First-principles data

Bi4GdO8 (Cm, #8) by hybrid DFT (HSE06) → calculated minimum direct band gap 0.72 eV
Np2O2IBr (P4mm, #99) by hybrid DFT (HSE06) → calculated minimum direct band gap 2.72 eV
BiLi6NaO6 (R-3m, #166) by hybrid DFT (HSE06) → calculated minimum direct band gap 3.20 eV, bandgap calculated with spin–orbit coupling (SOC) 3.06 eV, calculated direct gap E_g,dir with spin-orbit coupling included 3.23 eV
Au2TlRbSe2 (Amm2, #38) by r2SCAN+rVV10 → calculated minimum direct band gap 1.30 eV, bandgap calculated with spin–orbit coupling (SOC) 1.08 eV
PuMnCsF6 (P312, #149) by hybrid DFT (HSE06) → calculated minimum direct band gap 3.83 eV
Zn2MgF6 (P-31m, #162) by DFT (r2SCAN) → calculated minimum direct band gap 5.64 eV
Tl3Ba2PaS6 (C2/m) by r2SCAN+rVV10 → calculated minimum direct band gap 1.96 eV, bandgap calculated with spin–orbit coupling (SOC) 1.78 eV
MoAt3 (P6_3/mcm, #193) by r2SCAN+rVV10 → calculated minimum direct band gap 1.68 eV, bandgap calculated with spin–orbit coupling (SOC) 0.74 eV